{"compound": "CsK3Br4", "space_group": "Im-3m", "system": "Se substituting for Br, 25% Se", "method": "DFT-PBEsol", "total magnetic moment per cell [μB]": 1, "largest single-site spin moment (m_max) [μB]": 0.482}
{"compound": "TaNbN2(11-20) surface", "space_group": "P-6m2, No. 187", "system": "7.3 Å thick", "method": "DFT-PBE", "remark": "doubtful: it includes the strain energy of another functional's geometry", "surface energy σ [J/m2]": 3.2}
{"compound": "AuCu", "system": "film with its surfaces parallel to the (110) planes, ~10 Å thick, outermost Au replaced by Ti", "method": "DFT (LDA)", "remark": "doubtful", "DOS near E_F (about ±0.2 eV) [states/eV per atom]": 0.995}
{"compound": "demicheleite-(I) (BiSI)", "space_group": "Pnma", "system": "Hf substituting for Bi, 1 in 8", "method": "rev-vdW-DF2", "substitution energy [eV]": -1.3}
{"compound": "TaNbO5", "space_group": "Pmn2_1, No. 31", "method": "PET-OMAD-S (machine-learned potential)", "mean atomic volume [Å³ per atom]": 14}
{"compound": "Ag6BiSbSe6", "space_group": "R3, No. 146", "method": "DFT-PBE", "effective mass of electrons [mₑ]": 0.38}
{"compound": "AgAl5", "space_group": "P2/m", "system": "Ti substituting for Al (next to 1 Ag and 11 Al), 1 in 30", "method": "MACE-MPA-0 (machine-learned potential)", "substitution energy [eV]": -1.1}
{"compound": "Al8As7Sb", "space_group": "Pm, No. 6", "system": "neutral antisite Al on the As sublattice (site 6 of 7), supercell size: 32 atoms", "method": "DFT-PBEsol", "remark": "doubtful", "total magnetic moment per cell [μB]": 0.370, "largest single-site spin moment (m_max) [μB]": 0.043}
{"compound": "SiGe3O8", "space_group": "Immm, No. 71", "system": "substitutional B impurity at the Ge site (site 1 of 2), x_B = 11.1%", "method": "DFT-PBEsol", "remark": "doubtful", "total magnetic moment per cell [μB]": 0.289, "largest single-site spin moment (m_max) [μB]": 0.084}
{"compound": "CoPt2NiSi4", "space_group": "Pm, No. 6", "system": "substitutional Fe impurity at the Ni site, on 1 of 4 sublattice sites", "method": "DFT-PBEsol", "DOS near E_F (about ±0.4 eV) [states/eV per atom]": 0.268}
{"compound": "W2Mo2S5Se3", "space_group": "Cm", "system": "sheet, 2 layers", "method": "HSE06@PBE", "remark": "doubtful", "ionization potential (IP) [eV]": 5.1}
{"compound": "BiSc3SeTe5", "space_group": "Cm, No. 8", "system": "isolated sheet, 2 layers thick", "method": "DFT (LDA)", "remark": "doubtful", "EA [eV]": 4.5}